Calculated properties

Formula	Space group	Case	Theory	Nearest S–Al separation [Å]	Nearest S–Nb separation [Å]	Distance from S to the nearest ideal Al lattice site [Å]
NbAl3	I4/mmm	interstitial S, most stable site, S next to 3 Al and 2 Nb	r²SCAN	2.06	2.32	1.39